First-principles data

According to r²SCAN, MgCd3Zn2Se6 [P3m1] has a lowest optical phonon at the zone centre (negative if imaginary) of 23.35 cm⁻¹.

At the GGA-PBEsol level, intermetallic MnFe<sub>2</sub>Co<sub>3</sub> [P4/mmm] shows a lowest optical phonon at the zone centre (negative if imaginary) of 154.8 cm⁻¹.

According to GGA-PBEsol, Sc<sub>2</sub>AgAsSe<sub>2</sub> [I-4m2] (+1% axial strain in the [100] direction) has a lowest optical phonon at the zone centre (negative if imaginary) of 19.77 cm⁻¹, a mean electronic relative permittivity of 8.081 and a long-wavelength refractive index (mean over directions) of 2.843.

At the GGA-PBEsol level, the yttrium scandium gallium nitride YScGa<sub>2</sub>N<sub>4</sub> [P4mm] (fixed YScIn<sub>2</sub>N<sub>4</sub> cell) shows a lowest optical phonon at the zone centre (negative if imaginary) of -252.1 cm⁻¹.

At the PET-OMAD-S (machine-learned potential) level, MoSi2-type AlAu2 [I4/mmm] shows a lowest optical phonon at the zone centre (negative if imaginary) of 88.59 cm⁻¹.

According to GGA-PBEsol, CrGe2 [I4/mmm] (on the lattice of CrSi2) has a lowest optical phonon at the zone centre (negative if imaginary) of 255.0 cm⁻¹.

According to GAM, Co2TiAl [P4/mmm] has a lowest optical phonon at the zone centre (negative if imaginary) of 189.5 cm⁻¹.

According to DFT-LDA, intermetallic VWTiRu [F-43m] has a lowest optical phonon at the zone centre (negative if imaginary) of 202.3 cm⁻¹.

At the GGA-PBEsol level, intermetallic Ag<sub>4</sub>Al [Immm] (at a pressure of 15 GPa) shows a lowest optical phonon at the zone centre (negative if imaginary) of 78.35 cm⁻¹.

According to r²SCAN+D3(BJ), the thallium tin selenide TlSnSe<sub>3</sub> [P-31m] has a lowest optical phonon at the zone centre (negative if imaginary) of 26.35 cm⁻¹.

At the PET-OMat-S (machine-learned potential) level, BeCdSi<sub>2</sub>Bi<sub>4</sub> [I-4] shows a lowest optical phonon at the zone centre (negative if imaginary) of 33.32 cm⁻¹.

According to r²SCAN, Al<sub>4</sub>N<sub>3</sub>Sb [Pmm2] has a lowest optical phonon at the zone centre (negative if imaginary) of 113.4 cm⁻¹.

According to HSE, intermetallic ScIrGa<sub>2</sub> [Cmcm] (at a pressure of 3 GPa) has a lowest optical phonon at the zone centre (negative if imaginary) of 72.22 cm⁻¹.

According to EAM (force field), D022 Al<sub>3</sub>Ta (-1.5% (100) biaxial strain, out-of-plane dimension fixed) has a lowest optical phonon at the zone centre (negative if imaginary) of 116.8 cm⁻¹.

At the r²SCAN level, Zn<sub>2</sub>MgSTeSe [C2] shows a lowest optical phonon at the zone centre (negative if imaginary) of 58.77 cm⁻¹, a mean electronic relative permittivity of 5.821 and a long-wavelength refractive index (mean over directions) of 2.413.

According to SevenNet-0 (machine-learned potential), the sodium copper zirconium oxide Na<sub>2</sub>Cu<sub>2</sub>ZrO<sub>4</sub> [C2/m] has a lowest optical phonon at the zone centre (negative if imaginary) of 74.08 cm⁻¹.